First-principles data

With BLYP, we obtain for a neutral vacant In site (VIn) in hexagonal InZr₄C₂Se [P6̄m2] (32-site supercell, all Δμ = 0 relative to the elemental phases) (remark: doubtful: it includes the strain energy of another functional's geometry) a formation energy of 1.9 eV.